1. Tm$_{3}$MgIr$_{4}$ (space group R$\bar{3}$m): r²SCAN (remark: 4f moments left out) magnetic moment 0.00 μ_B/atom
2. Hf2Bi (space group I4/mmm): r2SCAN+rVV10 cell volume per atom 22.9 Å³/atom
3. Mg3(BO3)F3 (space group P63/m): HSE06 maximum directional lattice thermal conductivity κ$_{lat}$ at room temperature (BTE with HSE06 force constants) 18.71 W m⁻¹ K⁻¹
4. TaAlGe (space group Fdd2): r²SCAN bulk modulus B$_{0}$ 159 GPa
5. ZnAlPSe (space group R3m), no spin: HSEsol cell volume per atom 21.2 Å³/atom
6. Mn2NPY (space group Cmcm): r²SCAN maximum on-site magnetic moment 2.74 μB, saturation magnetisation μ_0M_s 0.00 T, spin polarization ratio at the Fermi energy (absolute value) 0.00 %, FM stabilisation energy against the most favourable competing order -191 meV per magnetic atom
7. TiV6Mo5 (space group Cmmm): r²SCAN bulk modulus B$_{0}$ 211 GPa
8. Ce$_{5}$Nb$_{2}$O$_{12}$ (space group C2/m): r²SCAN (remark: the magnetic order is undecided) maximum on-site magnetic moment 0.79 μB, saturation magnetisation μ_0M_s 0.17 T, FM stabilisation energy against the most favourable competing order 1 meV per magnetic atom